| Crystal | Symmetry | System | Functional | Remark | Result |
|---|---|---|---|---|---|
| α-PtO2 | P6_3mc, no. 186 | copper in an interstitial position (Cu_i) | r²SCAN+rVV10 with HSE06 band edges | further charges may be stable | no. of unpaired e⁻ (charge +1) 0.00; no. of unpaired e⁻ (charge 0) 1 |
| MgGeN2 | Cm | Ge on N's site, site 2a at 0.2 0 0.09, in equilibrium with the phases into which the crystal would decompose | r²SCAN with HSE06 band edges | further charges may be stable | defect formation energy ΔHD,q (q = +3, EF = EV) 3.47 eV; defect formation energy ΔHD,q (q = +2, EF = EV) 3.29 eV; defect formation energy ΔHD,q (q = +1, EF = EV) 3.51 eV; defect formation energy ΔHD,q (q = 0, EF = EV) 4.38 eV; defect formation energy ΔHD,q (q = -1, EF = EV) 6.40 eV |
| monoclinic Na3NdSc2Te6 | C2/m, no. 12 | hydrogen in an interstitial position (H_i), in the growth that favours it most | r²SCAN+rVV10 with HSE06 band edges | further charges may be stable | defect formation energy ΔHD,q (q = +1, EF = EV) 1.23 eV; defect formation energy ΔHD,q (q = -1, EF = EV) 2.48 eV |
| MnP-type IrSi | - | neutral missing silicon atom (VSi), Si-rich | r2SCAN | - | energy of formation with atoms fixed at their unrelaxed positions 4.04 eV; change in total magnetic moment 0.0 Bohr magnetons |